formula	system	method	remark	log K$_{eq}$ at 25 °C
substitution step from [NbO(OH)3(H2O)2] + H2O2 to [NbO(O2)(OH)(H2O)3] + H2O in water	ligand, in any protonation state: peroxide	r2SCAN-D4/SMD//B3LYP-D4 with no outer waters	not checked against measurements, and ωB97M-V/SMD's mean absolute error on binding constants is 8.1 log units	4.6